Calculated properties

r2SCAN run on PdNiAg2Sn4 [P-3m1] (remark: doubtful: it includes the strain energy of another functional's geometry) finished: heat of formation = -0.15 eV atom⁻¹